First-principles data

Cs2InH5 in P4/mmm, +1% uniaxial strain along [110] / HSE06 / mean electron effective mass: 0.42 electron masses
TaNbO5 in Pm / PBEsol / calculated band gap: 1.8 eV
ordered Mg4PdAg2Sn0.5Si0.5 in No. 12, under 6 GPa pressure / PBEsol / volume: 16 Å³ per atom
YbScRh2Te2 in No. 115 / PET-OMat-S (machine-learned potential) (remark: without LO-TO splitting) / highest zone-center phonon frequency: 227 cm⁻¹
Au2Pb3 in P63/mmc, -0.5% biaxial strain in the (0001) plane / HSE06 / volume: 27 Å³ per atom
Co2Pt3 in C2/m, on the lattice of Co2Ni3 / AM05 / density of states within about 0.2 eV of the Fermi level: 1.196 states/eV per atom / spin polarisation near the Fermi level: 2.79 % / largest spin moment on one atom: 1.096 μB
BaCuZnGe2 in No. 119 / r2SCAN / bulk modulus: 66 GPa
ordered MgPbTe0.75S0.25Se in No. 1 / GLLB-SC / hole mass (harmonic mean over directions): 0.503 m_e
Ca7Bi3O2 in I4/mmm, on the lattice of Sr7Bi3O2 / PBEsol / density of states within about 0.4 eV of the Fermi level: 0.518 states/eV per atom / shear modulus (Hill average): 13.45 GPa / Young's modulus (Hill average): 32.30 GPa / elastic constant C11: 34.29 GPa / elastic constant C12: 11.63 GPa / elastic constant C13: 12.75 GPa
Pb4SnSe5 in R-3m, at 4.5 GPa / HSE06 / calculated band gap: 0.2 eV
C2I4O2Pt2 in No. 15, under 1 GPa pressure / r²SCAN+D3(BJ) (remark: doubtful) / mean electron effective mass: 1.72 electron masses
YGeTaO6 in No. 162 / HSE06+BSE / refractive index at 589 nm with excitons: 2.155